| Crystal | Space group | Method | net magnetic moment μ [μ_B/atom] |
|---|---|---|---|
| cubic AlLiF$_4$ | F$\bar{4}$3m | PBE0 | 0.0 |
| tetragonal WZn$_2$BaN$_4$ | I$\bar{4}$2m | LDA | 0.0 |
| monoclinic TiPb$_3$O$_6$ | Pm | r2SCAN | 0.0 |
| rhombohedral YLuBr$_3$Cl$_3$ | R3 | r2SCAN+rVV10 | 0.0 |
| BaP2O6 | P1 | r2SCAN | 0.0 |
| tetragonal BiIn$_6$TlCu$_2$ | P4mm | r2SCAN | 0.0 |
| triclinic Cr$_2$ZnHgO$_8$ | P$\bar{1}$ | r2SCAN+rVV10 | 0.0 |
| triclinic SiP$_2$OF$_2$ | P$\bar{1}$ | r2SCAN+rVV10 | 0.0 |
| La2ZnNiO6 | R-3 | r2SCAN | 0.0 |
| monoclinic Pb$_6$CdAuBa$_2$ | Cm | r2SCAN | 0.0 |
| Sr3ZrBi5 | P63/mcm | r2SCAN+rVV10 | 0.0 |
| cubic PbLi$_3$ | Fm$\bar{3}$m | r2SCAN | 0.0 |
| hexagonal Ir$_3$Zr$_3$Hf$_2$S | P6$_3$/mcm | r2SCAN | 0.0 |
| cubic MnThNaH$_6$ | F$\bar{4}$3m | r2SCAN | 0.0 |
| Y4N2S3 | C2/m | r2SCAN+rVV10 | 0.0 |
| hexagonal Ir$_3$CaB$_2$ | P6/mmm | r2SCAN | 0.0 |
| RhIrBe2 | Fm-3m | r2SCAN | 0.0 |
| orthorhombic Sc$_2$YLuO$_6$ | Pmc2$_1$ | r2SCAN | 0.0 |
| K<sub>2</sub>BaSnS<sub>4</sub> | Cm, #8 | r2SCAN+rVV10 | 0.0 |
| tetragonal Sr$_2$SiAs$_2$F$_2$ | P$\bar{4}$m2 | r2SCAN+rVV10 | 0.0 |
| Ge2TeSe | P21/m | r2SCAN+rVV10 | 0.0 |
| TaNb4Sb2Te2 | Cm | r2SCAN+rVV10 | 0.0 |
| orthorhombic PdCl$_2$ | Pnnm | PBE | 0.0 |
| cubic Sc$_3$S$_4$ | Pm$\bar{3}$m | r2SCAN+rVV10 | 0.0 |
| Hg<sub>3</sub>ScOF<sub>7</sub> | P3m1, #156 | r2SCAN+D4 | 0.0 |
| MgInBr3 | R-3 | r2SCAN+rVV10 | 0.0 |
| monoclinic AlLuF$_6$ | C2/m | r2SCAN | 0.0 |
| Li2Ga3 | P4/mbm | PBEsol | 0.0 |
| rhombohedral ZnSiO$_3$ | R$\bar{3}$ | r2SCAN+rVV10 | 0.0 |
| trigonal Zn$_8$CdMo | P$\bar{3}$m1 | r2SCAN | 0.0 |
| tetragonal HgNa$_2$F$_2$ | I4/mmm | r2SCAN+rVV10 | 0.0 |
| tetragonal ordered Sr$_{0.5}$Ca$_{0.5}$Ga$_3$ | I$\bar{4}$m2 | r2SCAN+rVV10 | 0.0 |